* (-111)-oriented monoclinic HfO2 after surface hydroxylation (2.3 × 10¹⁴ terminal and 2.3 × 10¹⁴ bridging OH groups/cm²), Hf atom (in C9H21HfO3; bonded to 3 O, and to 2 O of the surface) of the adsorbed product of the step O-H* + Hf(OiPr)4 → O-Hf(OiPr)3* + iPrOH, surface concentration Γ = 0.76 nm⁻²: HSE06 ΔSCF on r2SCAN+rVV10 geometries (remark: its lab check passed, but had no case like this; the product may have lower forms; less sure for a transition metal in a compound) core-level Hf 4f7/2 binding-energy shift (relative to the substrate's own line) -0.05 eV
* amorphous SiO2 with a surface fluorine density of 4.1 nm⁻², Hf atom (in C4H12HfO4; bonded to 4 O, and to O of the surface) of reacted Hf(OMe)4 (split into C3H9HfO3 (on O) and CH3O (on Si)), surface concentration Γ = 0.69 nm⁻²: HSE06 ΔSCF on r2SCAN+rVV10 geometries (remark: not checked against measurements; one small patch, and a learned potential made the glass; the surface is metastable, as it has a lower form; other products may be lower; less sure for a transition metal in a compound) core-level Hf 4f7/2 binding-energy shift (relative to Hf bonded to 4 O in gaseous Hf(OMe)4) 0.47 eV